monoclinic HfO2 [P21/c, No. 14], W substitutional on Hf, q = +1, S = 1/2, approximately C1 symmetry | r2SCAN on HSE06 geometries | integrated spin density summed over all Hf sites 0.04 electrons | integrated spin density summed over all O sites 0.21 electrons | integrated spin density summed over all W sites 0.75 electrons